Calculations on the Ga_Zr–F_O complex in monoclinic zirconium(IV) oxide (charge +1, spin 1/2, on the O site with 3 Zr at a mean 2.09 Å, about C1 symmetry, nucleus: O with 1 Ga at 1.90 Å and 2 Zr at 2.10 to 2.15 Å, 2.67 Å from the atom with the most spin) with HSE06 hybrid DFT (remark: a lower, rearranged state exists) yield an isotropic hyperfine parameter a for ¹⁷O of -5.08 MHz, an electron–nuclear dipolar coupling constant T for ¹⁷O (A∥ = A_iso + 2T) of -5.82 MHz, a ¹⁷O quadrupole coupling constant of -3.38 MHz, an asymmetry parameter of the electric-field-gradient (EFG) tensor of 0.32, a Voronoi spin population of the atom of 0.030 electrons and an integrated s spin density inside the atomic PAW sphere of 0.001 electrons.
Calculations on the Ta_Hf–Sc_Hf complex in monoclinic hafnium(IV) oxide (charge +1, spin 1/2, about C1 symmetry, nucleus: O with 2 Hf at 2.03 to 2.11 Å and 1 Sc at 2.05 Å, 2.77 Å from the atom with the most spin) with DD-PBE0 on HSE06 geometries yield an isotropic hyperfine parameter a for ¹⁷O of -6.32 MHz, an electron–nuclear dipolar coupling constant T for ¹⁷O (A∥ = A_iso + 2T) of -6.81 MHz, a ¹⁷O quadrupole coupling constant of 0.76 MHz and a Voronoi spin population of the atom of 0.039 electrons.